compound; system; theory; remark; Mo–H bond length [angstrom]; Mo-O bond length (min) [angstrom]; maximum bond distance r_max(Mo–O) [angstrom]; Mo-Mo bond length (min) [angstrom]; Mo-Mo bond length (max) [angstrom]
Mo(110) with half a monolayer of O adsorbed at three-fold hollows in a (2×1) pattern; "surface Mo atom (bonded to H, 2 O and 10 Mo; 1.1 Å below the adsorbate-free surface's top heavy atom) beside reacted B2H6 (split into B2H5 (on Mo and O) and H (on Mo)), coverage = 0.89/nm2"; r2SCAN+rVV10; other products may be lower; 2.03; 2.04; 2.05; 2.60; 3.24